DFT results

Within transition-state theory on r2SCAN+rVV10, the reaction Hhfac → C5HO2F6* + H* (Hhfac = hexafluoroacetylacetone (enol)) on non-crystalline Si₃N₄ with 4.3 surface NH₂ and 4.3 surface NH per square nanometer (lateral cell area 1.16 nm², under 10 Pa of gas) (remark: this method missed its lab check on sticking probabilities; its edge-sharing tetrahedra may be unusually reactive; no saddle was found; one patch of a glass that a learned potential made; the product can fall back, so it assumes a further step that takes 1 s; the slab has a lower form) is found to have a log10 of net reaction events per site per second at 150 °C, disregarding competing reactions of 2.1, a log10 of net reaction events per site per second at 250 °C, disregarding competing reactions of -1.0, a log10 of net reaction events per site per second at 350 °C, disregarding competing reactions of -3.0 and a log10 of net reaction events per site per second at 450 °C, disregarding competing reactions of -4.5.

The reaction [C4H12NSi]* + Ru(C6H6)(chd) → [C4H12NSi]Ru(C6H6)* + chd (Ru(C6H6)(chd) = (benzene)(1,3-cyclohexadiene)ruthenium) at a full inhibitor layer of bis(dimethylamino)dimethylsilane (bound by SiMe2(NMe2)2 + H* → SiC4H12N* + C2H7N; 2.1 per nm²), less one molecule per cell, on amorphous SiO₂ with 4.1×10¹⁴ OH/cm² (lateral cell area 1.45 nm², under 10 Pa of gas) was studied in transition-state theory on HSE06-D3(BJ)//r2SCAN+rVV10 (remark: not checked against measurements; a spectator ligand has slipped on or left its metal; an unconfirmed saddle; one patch of a glass that a learned potential made; the reference layer relaxed to a lower form; the slab has a lower form; with estimated vibrations), where its log10 of net reaction events per site per second at 150 °C, disregarding competing reactions equals -25.6, its log10 of net reaction events per site per second at 250 °C, disregarding competing reactions equals -21.0 and its log10 of net reaction events per site per second at 350 °C, disregarding competing reactions equals -17.9.

Within transition-state theory on optB88-vdW//r2SCAN+rVV10, the reaction O-H* + Hf(NMe2)4 → O-Hf(NMe2)3* + HNMe2 (Hf(NMe2)4 = tetrakis(dimethylamido)hafnium) at a full inhibitor layer of (dimethylamino)trimethylsilane (bound by SiMe3(NMe2) + H* → SiC3H9* + C2H7N; 2.5 per nm²), less one molecule per cell, on amorphous HfO2 with 6.7 OH per nm² (1.19 nm² cell, gas at 10 Pa) (remark: not checked against measurements; from a constrained structure, not a true saddle; one patch of a glass that a learned potential made; with estimated vibrations) is found to have a log10 of net reaction events per site per second at 150 °C, disregarding competing reactions of 4.1, a log10 of net reaction events per site per second at 250 °C, disregarding competing reactions of 4.0 and a log10 of net reaction events per site per second at 350 °C, disregarding competing reactions of 2.9.

Within transition-state theory on rev-vdW-DF2//r2SCAN+rVV10, the reaction O-H* + MoOF4 → O-MoOF3* + HF at a full inhibitor layer of acetylacetone (enol) (bound by Hacac + OH* → C5H7O2* + H2O; 3.6 per nm²), less one molecule per cell, on amorphous Al₂O₃ with 7.2×10¹⁴ OH/cm² (lateral cell area 1.11 nm², under 10 Pa of gas) (remark: not checked against measurements; from a constrained structure, not a true saddle; one patch of a glass that a learned potential made; the slab has a lower form; the top may be a constrained point on the way into the layer; with estimated vibrations) is found to have a log10 of net reaction events per site per second at 250 °C, disregarding competing reactions of 1.3, a log10 of net reaction events per site per second at 400 °C, disregarding competing reactions of 0.8 and a log10 of net reaction events per site per second at 550 °C, disregarding competing reactions of 0.5.